1. m-HfO₂(1̄11) + 0.8 HBr nm⁻² (added to the bare surface), recoil ejection of OH from the surface, kick along the outward normal to the group OH as a whole, which has 2 O-Hf bonds to the surface and whose O lies 1.11 Å below the highest atom, 1.31 nm² cell at 0 K, one trajectory after a recoil of 7.527 eV: r2SCAN molecular dynamics magnetic moment enclosed by the atom-centred spheres of the OH at a simulation time of 69.89 fs 0.53 μ_B